DFT results

When grain-boundary diffusion of N along the Σ11 (113)[1$\bar{1}$0] symmetric tilt boundary of fcc Rh is calculated with DFT-PBEsol (remark: the same calculation in r2SCAN missed its lab check), the segregation energy relative to the most stable site in bulk Rh (negative = favourable) is -0.48 eV.